First-principles data

According to r2SCAN+D4, Mo3WSe8 (space group P-6m2, no. 187) has a lattice mismatch strain with MoS2(0001) for the best simple match that retains symmetry of 4.76 %.